Simulation summary

PbTa$_2$O$_6$ in C2/m, No. 12
functional: r²SCAN
calculated density: 8.256 g/cm3
unit-cell parameter b: 3.856 angstrom
c-axis lattice parameter: 7.603 angstrom
β (conventional cell): 114.2 °
average bond length from Ta to its 6 closest atoms: 2.017 angstrom

CuCNO in P63mc
functional: r²SCAN
calculated density: 3.590 g/cm3
mean nearest-neighbor separation: 1.346 angstrom
unit cell dimension a: 3.209 angstrom
c-axis lattice parameter: 10.95 angstrom
average distance from the O site to the atoms in its nearest-neighbour shell: 1.248 angstrom

In2BAlAs4 in R3m
functional: r²SCAN
calculated density: 5.036 g/cm3
mean nearest-neighbor separation: 2.368 angstrom
unit cell dimension a: 4.025 angstrom
c-axis lattice parameter: 39.98 angstrom
mean distance d$_{avg}$ of the 4 nearest atoms from the B site: 2.318 angstrom

YLiSSe in Cmm2, No. 35
functional: HSE
calculated density: 3.821 g/cm3
mean nearest-neighbor separation: 2.612 angstrom
unit cell dimension a: 9.094 angstrom
unit-cell parameter b: 9.704 angstrom
c-axis lattice parameter: 4.075 angstrom
mean distance d$_{avg}$ of the 4 nearest atoms from the Li site: 2.589 angstrom

MnPt$_4$ in I4/m, No. 87
functional: r²SCAN
remark: not the ground state
calculated density: 18.27 g/cm3
mean nearest-neighbor separation: 2.747 angstrom
unit cell dimension a: 6.195 angstrom
c-axis lattice parameter: 3.956 angstrom
mean distance d$_{avg}$ of the 12 nearest atoms from the Mn site: 2.777 angstrom

NiPtAl$_2$ in Fm$\bar{3}$m, No. 225
functional: r²SCAN
calculated density: 9.707 g/cm3
mean nearest-neighbor separation: 2.576 angstrom
unit cell dimension a: 5.949 angstrom
mean distance d$_{avg}$ of the 8 nearest atoms from the Pt site: 2.576 angstrom

Ir$_2$NiSi$_6$ in P$\bar{3}$m1, No. 164
functional: r²SCAN
calculated density: 7.761 g/cm3
mean nearest-neighbor separation: 2.395 angstrom
unit cell dimension a: 3.946 angstrom
c-axis lattice parameter: 9.705 angstrom
mean distance d$_{avg}$ of the 8 nearest atoms from the Ir site: 2.441 angstrom

BaSrZn$_2$O$_2$S$_2$ in P3m1, No. 156
functional: r²SCAN
calculated density: 4.623 g/cm3
mean nearest-neighbor separation: 2.165 angstrom
unit cell dimension a: 3.981 angstrom
c-axis lattice parameter: 11.82 angstrom
average distance from the Zn site to the atoms in its nearest-neighbour shell: 1.887 angstrom

In$_2$TaNbO$_8$ in P2, No. 3
functional: r²SCAN
calculated density: 7.226 g/cm3
mean nearest-neighbor separation: 1.959 angstrom
unit cell dimension a: 4.850 angstrom
unit-cell parameter b: 5.798 angstrom
c-axis lattice parameter: 5.162 angstrom
β (conventional cell): 91.18 °

Bi4P2Se3S in Cm
functional: r²SCAN
calculated density: 7.101 g/cm3
mean nearest-neighbor separation: 2.577 angstrom
unit cell dimension a: 10.97 angstrom
unit-cell parameter b: 4.084 angstrom
c-axis lattice parameter: 13.17 angstrom
β (conventional cell): 112.4 °

Ca$_4$ZnCd$_3$Si$_4$ in Imm2, No. 44
functional: r²SCAN
calculated density: 4.078 g/cm3
mean nearest-neighbor separation: 2.744 angstrom
unit cell dimension a: 4.410 angstrom
unit-cell parameter b: 16.30 angstrom
c-axis lattice parameter: 7.653 angstrom
average bond length from Zn to its 3 closest atoms: 2.483 angstrom

WNbCSn in P-3m1
functional: r²SCAN
calculated density: 11.05 g/cm3
mean nearest-neighbor separation: 2.352 angstrom
unit cell dimension a: 3.225 angstrom
c-axis lattice parameter: 13.59 angstrom
mean distance d$_{avg}$ of the 3 nearest atoms from the W site: 2.147 angstrom

LaYNi$_2$ in Pm, No. 6
functional: r²SCAN
calculated density: 6.741 g/cm3
mean nearest-neighbor separation: 2.751 angstrom
average bond length from La to its 7 closest atoms: 2.949 angstrom
average bond length from Y to its 7 closest atoms: 2.932 angstrom

Ni2ZrTiO6 in R3
functional: HSE
calculated density: 5.482 g/cm3
mean nearest-neighbor separation: 1.962 angstrom
unit cell dimension a: 5.176 angstrom
c-axis lattice parameter: 13.81 angstrom
average bond length from Ti to its 6 closest atoms: 1.979 angstrom
average bond length from Zr to its 6 closest atoms: 2.105 angstrom

TlZrS$_2$Cl in P2$_1$/m, No. 11
functional: HSE
calculated density: 4.793 g/cm3
mean nearest-neighbor separation: 2.645 angstrom
unit cell dimension a: 8.520 angstrom
unit-cell parameter b: 3.734 angstrom
c-axis lattice parameter: 8.901 angstrom
β (conventional cell): 104.7 °

A15 W, under biaxial strain of -0.75% in the (001) plane
functional: r²SCAN
calculated density: 19.15 g/cm3
mean nearest-neighbor separation: 2.588 angstrom
shortest W–neighbor distance in the first coordination shell: 2.507 angstrom
longest W–neighbour distance in the first coordination sphere: 3.094 angstrom
perpendicular strain ε$_⊥$ along the (001) normal: 0.363 %
lab value: unstrained W (β (A15), Pm-3n): density = 19 g/cm³